[HSE06 hybrid DFT] KGdCoO3 (space group Cmcm): theoretical least direct gap = 2.40 eV
[r2SCAN meta-GGA] LiMnH3 (space group Pmmn): interband ε2 (3 eV) = 5.2, interband ε2 (5 eV) = 4.4